First-principles data

transition-state theory on r2SCAN+rVV10 (no better than guessing on published processes) gives the initial uptake of tricarbonyl(2,3-dimethylbutadiene)ruthenium with no inhibitor on bare WC(0001), ending in W versus methylated amorphous SiO2 (a model of SiOCH), with 2.8 Si-CH3 and 1.4 OH per nm² (precursor pressure of 10 Pa) (remark: this method missed its lab check on sticking probabilities; first steps on ideal surfaces, not a film's selectivity; one patch of a glass that a learned potential made; the limits are for a further step that takes 1 s or no time; the slab may have a lower form; this approach missed its lab check on selectivity; uptake on SiOCH may be too low; uptake on WC(0001) may be too high) a lower limit of log10 of the uptake rate on WC(0001) over that on SiOCH (250 °C) of 12.0, a lower limit of log10 of the uptake rate on WC(0001) over that on SiOCH (350 °C) of 11.1, a upper limit of log10 of the uptake rate on WC(0001) over that on SiOCH (250 °C) of 13.6 and a upper limit of log10 of the uptake rate on WC(0001) over that on SiOCH (350 °C) of 13.7.